Formula, Symmetry, System, Method, Result
GaCu2La2, "P4/mbm, tetragonal", "(1 0 1) slab, 3.5 Å film", DFT (PBEsol), electronic DOS in a window of about ±0.2 eV centered on the Fermi energy 0.983 states/eV per atom
Sn6CuCo, "R-3, rhombohedral", "(10-10) slab, 7.0 Å film", DFT (PBEsol), electronic DOS in a window of about ±0.2 eV centered on the Fermi energy 0.512 states/eV per atom
Mo6WTa2, "C2/m, monoclinic", "(0 0 1) slab, 9.8 Å film", r2SCAN+SOC, electronic DOS in a window of about ±0.2 eV centered on the Fermi energy 0.740 states/eV per atom
Ni6PdPt2, "P42/mnm, tetragonal", "(1 0 0) slab, 11.5 Å film", DFT (PBEsol), electronic DOS in a window of about ±0.2 eV centered on the Fermi energy 1.634 states/eV per atom; degree of spin polarisation around EF -70.95 %; largest atomic spin magnetic moment 0.861 μB